First-principles data

* tetragonal Ir<sub>2</sub>NiHf (P4/mmm), 193Ir nuclear gamma resonance (NGR) spectrum: r2SCAN meta-GGA Ir Mössbauer ΔE<sub>Q</sub> 1.99 mm/s, V<sub>zz</sub> at the Ir nucleus 12.9 ×10²¹ V/m², quadrupole asymmetry parameter for iridium 0.15
* trigonal Bi<sub>2</sub>Ca<sub>2</sub>Ba (P-3m1): r²SCAN+rVV10 and r²SCAN polaron-renormalized hole effective mass 0.74 m_e
* monoclinic Hf<sub>3</sub>N<sub>4</sub> (C2/m), O atom occupying a N lattice site, site 4i at 0.15 0 0.34: r²SCAN with HSE06 band edges (remark: further charges may be stable) ε(+1/0) − E<sub>v</sub> 1.88 eV
* HgCdS2 (P3m1): r²SCAN+rVV10 V<sub>zz</sub> at the Hg nucleus -0.23 ×10²¹ V/m², quadrupole asymmetry parameter for mercury 0.00, Hg NQCC (absolute value) 2.17 MHz, highest NQR transition frequency for Hg 1.08 MHz